| compound | symmetry | theory | formation energy from the elements [eV atom⁻¹] |
|---|---|---|---|
| rhombohedral In₂BiSe | R-3m, no. 166 | r2SCAN | -0.2 |